We ran r2SCAN meta-GGA on Sn4Ni3 (C2/m) (remark: not checked against measurements) and found that its G/A (ballistic) across (111) is 0.569 ×10¹⁵ S/m² and its orientation-averaged ballistic conductance per unit area is 0.528 ×10¹⁵ S/m².
We ran DFT (PBEsol) on MoB (I4_1/amd) (remark: not checked against measurements) and found that its G/A (ballistic) across (001) is 0.597 ×10¹⁵ S/m², its G/A (ballistic) across (100) is 0.787 ×10¹⁵ S/m², its G/A (ballistic) across (110) is 0.766 ×10¹⁵ S/m², its G/A (ballistic) across (101) is 0.783 ×10¹⁵ S/m², its G/A (ballistic) across (111) is 0.764 ×10¹⁵ S/m² and its orientation-averaged ballistic conductance per unit area is 0.728 ×10¹⁵ S/m².